DFT results

Task: estimate the PBEsol result for ilmenite CoMnO₃ (+1.6% biaxial strain in the (0001) plane) (remark: not the ground state; doubtful).
Answer: energy relative to the unstrained cell 4.322 meV/atom

Q: What does PET-OMat-S (machine-learned potential) give for Ta₅NbC₂N₄ in Cm (+1.5% uniaxial strain along [001])?
A: The energy relative to the unstrained cell is 3.127 meV/atom and the uniaxial stress, positive in tension is 5.709 GPa.

Task: estimate the PET-OMat-S+D3(BJ) (machine-learned potential) result for Y₂InGaO₆ in P-6m2 (+1% uniaxial strain along [1-100]).
Answer: energy relative to the unstrained cell 0.669 meV/atom and uniaxial stress, positive in tension 1.554 GPa

Q: What does PBE give for Sc3InAl2N6 in P4mm (+1.6% biaxial strain in the (001) plane, other dimensions held)?
A: The energy relative to the unstrained cell is 7.307 meV/atom and the mean in-plane stress, positive in tension is 6.409 GPa.

Q: What does PBEsol give for 4H-SiC in P6₃mc (-4.5% biaxial strain in the (0001) plane)?
A: The energy relative to the unstrained cell is 86.42 meV/atom and the mean in-plane stress, positive in tension is -32.20 GPa.

Q: What does PET-OMat-S (machine-learned potential) give for Y₃Sc₂InN₆ in Cm (+4.5% shear strain between [100] and [010])?
A: The energy relative to the unstrained cell is 7.597 meV/atom and the shear stress is 4.029 GPa.

Q: What does PET-OMAD-S (machine-learned potential) give for enargite-type Cu₃PSe₄ (+1% biaxial strain in the (100) plane, other dimensions held)?
A: The energy relative to the unstrained cell is 2.059 meV/atom and the mean in-plane stress, positive in tension is 1.613 GPa.

Task: estimate the LDA result for LaYS3 in P3m1 (+0.5% uniaxial strain along [11-20]).
Answer: energy relative to the unstrained cell 0.053 meV/atom and uniaxial stress, positive in tension 0.147 GPa